First-principles data

r²SCAN + spin-orbit coupling + Boltzmann transport with a constant mean free path run on Y-Pt-Ga compound Y6Pt13Ga4 in Im-3m, DFT-r2SCAN optimised crystal structure (remark: the same calculation in r2SCAN missed its lab check; the mean Hall coefficient's sign depends on the scattering that is assumed) finished: effective carrier density derived from the magnitude of the averaged Hall coefficient at 295 K = 3.46 ×10²² cm⁻³, 295 K Hall mobility per nm of MFP = 0.511 cm² V⁻¹ s⁻¹
rev-vdW-DF2 run on C2H2* on Si-terminated CoSi2(111) finished: shortest C–Si bond length between adsorbate and surface = 1.88 Å, shortest C–Co bond length between adsorbate and surface = 2.10 Å, internal C-H bond length of the adsorbate = 1.10 Å, intramolecular C–C bond length of the adsorbed species = 1.41 Å
PBEsol + Boltzmann transport with a constant mean free path run on hexagonal YPdAl in P-62m, r2SCAN structure (remark: the same calculation in r2SCAN missed its lab check; may not be converged; so anisotropic that a polycrystal's value can lie far from the mean) finished: weak-field ordinary Hall coefficient at 295 K with the magnetic field along the a axis = 0.722 ×10⁻¹⁰ m³/C, low-field ordinary RH (295 K, H ∥ c) = 0.499 ×10⁻¹⁰ m³/C, ordinary RH at 295 K (low-field limit, directional average, negative if electron-like) = 0.647 ×10⁻¹⁰ m³/C
r²SCAN+rVV10 on rescaled rev-vdW-DF2 geometries run on Ru_Cu defect 1.2 Å below the Cu(110) surface (remark: the same calculation in rev-vdW-DF2 missed its lab check on pure metals) finished: substitution energy of Ru for Cu relative to bulk Ru and bulk Cu = 1.08 eV, segregation energy E_seg with respect to the same type of site at a depth of 3.7 Å (negative if this site is favoured) = 0.13 eV
DFT (PBEsol) run on O vacancy in Pt(111)/m-HfO2(010)/Pt(111), interface 1, 2.1 Å from the electrode's outermost plane, site bonded to 2 Hf and 1 Pt, 9.4×10¹³ /cm² (remark: one site in one model) finished: Bader electrons gained by the electrode from the defect = 0.83
RPBE + harmonic transition-state theory on rescaled rev-vdW-DF2 geometries and vibrations run on outward diffusion of O at the Ru/Si-terminated CsCl-type RuSi(110) surface, 1.4 O/nm², most stable site at 2.15–4.3 Å depth → most stable site at depth ≤ 2.15 Å (remark: not checked against measurements) finished: lg(k/s⁻¹) at 200 °C = 8.8, lg(k/s⁻¹) at 300 °C = 9.5, lg(k/s⁻¹) at 400 °C = 10.1
B3LYP-D4/C-PCM run on Ge(SiH3)(OH)2–SiH3 + H2O (aqueous Ge–Si cleavage, SiGe cluster model), associative mechanism, in pure water, 3 extra water molecules treated explicitly (remark: this method missed its lab check; ωB97M-V's barriers for Ge and SiGe are far above those from measured etch rates) finished: free-energy increase ΔG at 25 °C between the two states identified by ωB97M-V as setting the barrier = 164.8 kJ/mol
optB88-vdW//rev-vdW-DF2 run on SiCl2N(CH3)2 adsorbed on Si-terminated C49-TiSi2(021) (axes a < c < b) (remark: the same calculation in rev-vdW-DF2 missed its lab check) finished: formation energy w.r.t. CH4(g), NH3(g), SiH4(g), HCl(g) and H2(g) = -1.40 eV
ωB97M-V//ωB97X-D3(BJ) run on the gas-phase dissociation InMe2(OH2)⁻ (in loosely held pieces) → InMe(OH2)⁻ (as loosely held pieces) + CH3 (remark: not checked against measurements) finished: dissociation energy at 0 K = 2.33 eV
DFT (PBEsol) run on bare Ru(0001), band of the rock of CH3 bonded to C (2 modes per cell) at the reacting site before the step Et* + H* → C2H6 (earlier: C2H6 dissociates at a bond to H), 1.0 nm² cell (remark: not checked against measurements) finished: out-of-plane IR intensity per cell = 1.1 km/mol
DD-PBE0 on HSE06 geometries run on monoclinic zirconia in P21/c, point defect V_Zr, charge -1, spin 1/2, about C1 symmetry, nucleus: Zr with 7 O at 2.04 to 2.39 Å, 3.34 Å from the atom with the most spin (remark: the state is in doubt) finished: ⁹¹Zr quadrupole coupling constant CQ = -43.4 MHz, ∫(ρ↑ − ρ↓) dV over the atom's Voronoi cell = -0.001 electrons
HSE06 hybrid DFT run on alpha-alumina in R-3c, point defect Cu_i, charge +2, spin 1/2, about Ci symmetry, nucleus: Cu with 6 O at 1.93 to 2.06 Å and 2 Al at 2.25 Å, part of the defect and with the most spin finished: ∫(ρ↑ − ρ↓) dV over the atom's Voronoi cell = 0.704 electrons, PAW-sphere s spin population of the atom = 0.003 electrons, local p-channel spin population (PAW-sphere projection) = -0.005 electrons, atomic d spin population ρd (PAW sphere) = 0.712 electrons
ωB97M-V//ωB97X-D3(BJ) run on reactant adduct in the vapor-phase ligand-exchange step Ta(CH3)3Cl2 + BH3 → TaH(CH3)3Cl + BH2Cl, total electron spin 0 (remark: not checked against measurements) finished: enthalpy relative to the separated reactants at 298 K = -106.5 kJ/mol
B2GP-PLYP-D3(BJ)//ωB97X-D3(BJ) run on gas-phase dissociative electron attachment e⁻ + ZrCp → Zr + Cp⁻ (remark: not checked against measurements; a ground state's spin is unsure; an atom's spin-orbit lowering may be too small) finished: thermodynamic energy threshold E_thr at 0 K = 2.26 eV
r²SCAN ΔSCF run on Ga2O3 with an amorphous structure, O atom (of a hydroxyl; neighbours Ga at 1.88 Å (which has 5 O), Ga at 1.92 Å (5 O); H at 1.012 Å; 1.01 Å from the defect) at interstitial H (charge -1; as a hydroxyl; nearest metals Ga at 2.0 Å, Ga at 2.5 Å, Ga at 2.5 Å, Ga at 3.1 Å and Ga at 3.7 Å) (remark: a learned potential made the glass; metals trap two of the electrons, and in HSE06 such forms are almost never as stable as charge +1; without the cell's charged background, about 0.2 eV higher per unit of positive charge) finished: ΔBE(O 1s) relative to the O mean in the defect-free film = -0.10 eV
harmonic transition-state theory on optB88-vdW//rev-vdW-DF2 run on the reaction CH3CCH* → CH2CCH* + H* on Si-terminated NiSi2(111) (remark: the same calculation in rev-vdW-DF2 missed its lab check on barriers) finished: log10(kf/s⁻¹) at 200 °C = 2.8, log10(kf/s⁻¹) at 300 °C = 4.5, log10(kf/s⁻¹) at 400 °C = 5.7, 300 °C reverse rate constant per site at unit coverages, log10(k/s⁻¹) = 7.6, log₁₀ of the surface reaction probability per collision from the gas phase at 300 °C = 0.0